Calculated properties

Formula & Space group & System & Theory & Remark & Result & observed \\
\hline
ZrHfS₂Se₂ & P-3m1, trigonal & arsenic incorporated on the sulfur sublattice, 1 out of 8 & PBE+D3(BJ) & - & substitution energy 2.5 eV & - \\
WMoSi₄ & C2/m, monoclinic & (100) facet, film thickness 7.9 Å & DFT (PBEsol) & - & mean density of states in a window of roughly ±0.2 eV centred on E_F 0.557 states/eV per atom & - \\
WMoN₂ & P3m1, trigonal & neutral interstitial boron atom, supercell size: 36 atoms & PBE+rVV10L & - & mean density of states in a window of roughly ±0.4 eV centred on E_F 0.571 states/eV per atom & - \\
TiO₂ & Pnma, orthorhombic & (010) facet, film thickness 3.7 Å & DFT (PBEsol) & - & ionisation energy 7.8 eV & TiO2 (phase not stated): ionisation energy 7.3 eV \\
AlN & - & (0001) slab, roughly 15 angstroms thick & r²SCAN+D3(BJ) & - & conduction band minimum below the vacuum level 1.6 eV & - \\
Y2BiO2 & I4/mmm & (101) surface, 3.7 Å film & DFT (PBEsol) & - & workfunction 3.5 eV & - \\
Mo₂S₃Se & Pmn2₁, orthorhombic & - & PBE+D3(BJ) & - & length of lattice vector a 3.179 Å; cell parameter along the b axis 12.28 Å; cell parameter along the c axis 5.500 Å & - \\
InS & P-6m2, hexagonal & freestanding sheet, layer count 3 & rev-vdW-DF2 & - & ionisation energy 6.1 eV & - \\
NbSTe & R3m, rhombohedral & freestanding sheet, layer count 2 & PBE+D3(BJ) & doubtful & workfunction 4.9 eV & - \\
Hf₃ZrSe₄Te₄ & - & freestanding sheet & SevenNet-0 (machine-learned potential) & doubtful: the cell and its end members may not have kept one structure & alloy formation energy referenced to the corresponding HfSeTe and ZrSeTe sheets -0.123 meV per atom & - \\
BN & - & freestanding sheet & r2SCAN meta-GGA & - & ionisation energy 6.0 eV & - \\
ZrSeTe & P3m1, trigonal & freestanding sheet, 1-layer & DFT-LDA & doubtful & workfunction 5.2 eV & - \\
MoReS₄ & Pm, monoclinic & freestanding sheet, 1-layer & PBE+D3(BJ) & doubtful: the k-mesh, or the interpolation on it, may be too coarse & mean density of states in a window of roughly ±0.2 eV centred on E_F 0.511 states/eV per atom & - \\
hexagonal Na₃Bi & P6₃/mmc, hexagonal & (0001) facet, film thickness 14.4 Å & r2SCAN meta-GGA & - & surface energy per unit area 0.3 J/m² & - \\
Ta₂NbGe₆ & C222, orthorhombic & - & MACE-MPA-0 (machine-learned potential) & - & arithmetic mean of the Voigt and Reuss shear moduli 116.3 GPa; Young's modulus (Voigt–Reuss–Hill average) 288.5 GPa; maximum zone-centre phonon frequency ω_max of the modelled cell 248.1 cm^-1; formation energy referenced to the P6222 phases of TaGe₂ and NbGe₂ -0.507 meV per atom & - \\
TaW₂ & Fmmm, orthorhombic & (001) facet, film thickness 6.7 Å & r2SCAN meta-GGA & doubtful: it includes the strain energy of another functional's geometry & surface energy per unit area 3.6 J/m² & - \\